crystal & space group & theory & result \\
\hline
Fe2Ge & P6/mmm & r²SCAN & maximum on-site magnetic moment 3.37 Bohr magnetons; saturation magnetisation μ_0M_s 0.00 T; unsigned degree of spin polarisation at EF 0.0 %; energetic preference for ferromagnetism over the lowest-lying alternative ordering -21.7 meV per magnetic atom \\
KGaSe2 & I4/mcm & GGA-PBE & magnetic moment per atom 0.00 Bohr magnetons per atom \\